Computed values

Calculations on Mo (Im-3m) with r2SCAN meta-GGA yield a density of states within about 0.2 eV of the Fermi energy of 0.577 states/eV per atom and an avg. Fermi velocity v_F of 8.184 10⁵ m/s.
Calculations on the (11-20) face of ordered Ge2.5Si1.5C (R3m) (5.4 Å thick film) with DFT (PBEsol) yield a work function φ of 4.73 eV.
With HSE06@PBE, we obtain for the (11-20) face of ordered Ba0.5Sr0.5F2 (R-3m) (6.4 Å thick film) an electron affinity χ of 0.79 eV.
With r2SCAN meta-GGA, we obtain for a Si_Ti× center (next to 3 Ge and 7 Si) in ordered TiGe0.5Si1.5 (C2) (pure-element reservoirs, 36-atom supercell) (remark: doubtful: it includes the strain energy of another functional's geometry) a formation enthalpy of 4.74 eV.
With DFT (PBEsol), we obtain for the (0001) face of α-titanium (P63/mmc) (4.6 Å thick film) a surface formation energy of 2.05 J/m^2. As measured, Ti (P63/mmc) has a mean surface energy of 1.7 J/m².
With DFT (PBEsol), we obtain for a V_Sn× center (site 1 of 3) in ordered Sn0.75Ge0.25O2 (Pmmm) (24-atom supercell) a net magnetic moment of the simulation cell (spin only) of 4 μB and a largest on-site spin moment of 0.455 μB.
Calculations on Al2InP3 (I-4m2) with DFT (PBEsol) yield a mean electronic dielectric constant ε_∞ of 9.073 and a static refractive index n(0) averaged over directions of 3.012.
Calculations on CdHgS5Zn3 (R3m) with PET-OMAD-S (machine-learned potential) yield a C44 of 21.11 GPa.
With rev-vdW-DF2, we obtain for a nanosheet of AsPbSbSi (R3m) (layer count 1) a cleavage energy E_cl of 0.19 J/m^2.
Calculations on a nanosheet of O5SeTiZr with DFT-LDA (remark: doubtful) yield an E_vac − E_VBM of 6.86 eV.
Calculations on a Ga_Li center (site 2 of 2) in BaLi4NaSi2 (Pmm2) (6.25% Ga substitution) with PW91 (remark: doubtful) yield a density of states within about 0.4 eV of the Fermi energy of 0.279 states/eV per atom.
With DFT (PBE), we obtain for ClINa6O2 (P4/mmm) a cell length a of 4.640 angstrom, a unit-cell edge length c of 9.282 angstrom, a mass per unit volume of 2.761 g/cm^3, a mean nearest-neighbour (NN) spacing of 2.495 angstrom and an average nearest-neighbor distance around Cl (CN = 12) of 3.231 angstrom.